According to r2SCAN meta-GGA, ScPdSn2 (I4/mmm) has a density of states at the Fermi level with spin-orbit coupling of 0.52 per eV per atom. At the r2SCAN meta-GGA level, Ca2 Mg4 Zn1 (No. 166) shows a mean atomic volume of 25 Å^3/atom. At the r2SCAN meta-GGA level, Ga2 Ir1 Rh1 (No. 123) shows a resistivity × MFP, worst axis of 15.4 ×10⁻¹⁶ Ω m². At the r2SCAN meta-GGA level, PdCuAg4 (C2/m) shows an E_form of 0.0 eV per atom.